Computed values

optB88-vdW run on monoclinic HgMg2Se2Te (Cm, monoclinic) (remark: doubtful) finished: harmonic average of the effective mass of holes over crystal directions = 0.330 m_0
SG4 run on rhombohedral Al7P4Sb3 (R3, rhombohedral), under biaxial strain of -1% in the (11-20) plane finished: harmonic average of the effective mass of holes over crystal directions = 0.315 m_0
rVV10 run on monoclinic C10H10F6IN2P (C2/m, monoclinic) (remark: doubtful) finished: harmonic average of the effective mass of holes over crystal directions = 1.609 m_0
TM run on Cu4Al2InBS8 (C2), +0.5% biaxial strain in the (001) plane finished: harmonic average of the effective mass of holes over crystal directions = 0.894 m_0
DFT (PBEsol) run on rhombohedral Mg3S4SeZn2 (R3m, rhombohedral) finished: harmonic average of the effective mass of holes over crystal directions = 0.621 m_0
hybrid DFT (HSE06) run on SrO (Pm-3m), at 15 GPa (remark: doubtful) finished: harmonic average of the effective mass of holes over crystal directions = 0.779 m_0
OFR2 run on monoclinic Au2Rb2S5Se (C2, monoclinic) (remark: doubtful) finished: harmonic average of the effective mass of holes over crystal directions = 1.395 m_0
r2SCAN+D3(BJ) run on stibnite antimony(III) sulfide (Pnma, orthorhombic), shear strain of +1.5% between the [001] and [010] directions finished: harmonic average of the effective mass of holes over crystal directions = 0.654 m_0, strain energy per atom = 0.557 meV per atom, shear stress τ = 0.486 GPa
SOGGA11 run on monoclinic CH3I (P21/c, monoclinic) finished: harmonic average of the effective mass of holes over crystal directions = 2.390 m_0
GLLB-SC run on Ba2CdSb2 (Cmc21) finished: harmonic average of the effective mass of holes over crystal directions = 0.273 m_0
DFT-LDA run on triclinic C12H14Cl4N4O2Pt (P-1, triclinic), pressure: 1.5 GPa (remark: doubtful) finished: harmonic average of the effective mass of holes over crystal directions = 4.535 m_0
mBEEF run on Sr2B2O5 (Immm) finished: harmonic average of the effective mass of holes over crystal directions = 1.796 m_0
rev-vdW-DF2 run on monoclinic Cl2Ge2O2Zn (C2/m, monoclinic) finished: harmonic average of the effective mass of holes over crystal directions = 1.460 m_0
DFT (PBEsol) run on BaAl2ZrO6 (R32), at 3 GPa finished: harmonic average of the effective mass of holes over crystal directions = 1.014 m_0
DFT (r2SCAN) run on KLiZn3O4 (Cm) finished: harmonic average of the effective mass of holes over crystal directions = 1.119 m_0
rev-vdW-DF2 run on rhombohedral Bi2SSb2Te5 (R3m, rhombohedral), under uniaxial strain of +2% in the [11-20] direction (remark: doubtful: the gap is so narrow that the bands may be inverted) finished: harmonic average of the effective mass of holes over crystal directions = 0.147 m_0